one In atom on free-standing pristine monolayer 1H-WSe₂, at 6% biaxial tension, at the highest point of the minimum-energy path through the sheet by r2SCAN+rVV10 -> ΔE_def(sheet) 3.57 eV
one Zn atom on free-standing monolayer 1T-PtS2 with one S vacancy in the upper face, at the transition state for passing through by r2SCAN+rVV10 -> ΔE_def(sheet) 3.52 eV
Ir adatom on free-standing 1H-WS₂ monolayer with a W monovacancy, at the highest point of the minimum-energy path through the sheet by r2SCAN+rVV10 -> ΔE_def(sheet) 0.56 eV
one Sr atom on suspended single-layer 1T-ZrS₂ with a closest-spaced pair of V_S, one per face, at the highest point of the minimum-energy path through the sheet by r2SCAN+rVV10 -> ΔE_def(sheet) 2.64 eV